Computed values

an isolated slab with 8 metal-atom layers built from bulk ferroelectric Pca21 ZrO2 in the (101) orientation (c as polar axis, positive polar surface decorated with F⁻ and negative one with H⁺, areal density 1 per 37 Å² each) was studied in r2SCAN on r2SCAN+rVV10 geometries (remark: not checked against measurements; the bare film is only metastable), where its E_ads per charge pair put on the faces of the bare film by taking up HF (negative if favourable) equals -3.769 eV.

an isolated slab with 6 metal-atom layers built from bulk ferroelectric Pca21 HfO2 in the (100) orientation (polar axis along c, 1 HF adsorbed on each surface per 25 Å² cell) was studied in one-shot HSE06 on r2SCAN+rVV10 orbitals and geometries (remark: not checked against measurements; the bare film is only metastable), where its ΔE_ads per HF vs. the bare slab (exothermic if negative) equals -2.222 eV.

Within one-shot HSE06 on r2SCAN+rVV10 orbitals and geometries, an isolated slab with 8 metal-atom layers built from bulk ferroelectric Pca21 Hf0.5Zr0.5O2 in the (101) orientation (Ps along c, interleaved Hf and Zr atomic layers, H⁺(ads) on the negative surface and OH⁻(ads) on the positive, 1 each per 37 Å² cell) (remark: not checked against measurements; the bare film is only metastable) is found to have an E_ads per charge pair put on the faces of the bare film by taking up H2O (negative if favourable) of -2.780 eV.